Simulation summary

1. LiAuSe in Fddd: HSE06 calculated bandgap 2.25 eV
2. LaBr3(ClO2)2 in P-1: r²SCAN+rVV10 calculated bandgap 1.29 eV